1. B20 manganese monosilicide, +1% biaxial strain in the (001) plane, other dimensions held: DFT-PBE average DOS within approximately ±0.2 eV of the Fermi level 0.609 states/eV per atom, electron spin polarization in an energy window around EF -52.83 %, largest on-site spin moment 1.033 μB; vs experimental value: unstrained MnSi (B20, P213): ordered moment = 0.4 μB (for Mn, approximate, helical ordered state)
2. GaAlBi2 (space group P3m1), +3% biaxial strain in the (0001) plane, other dimensions held: DFT-PBEsol (remark: doubtful) average DOS within approximately ±0.2 eV of the Fermi level 0.060 states/eV per atom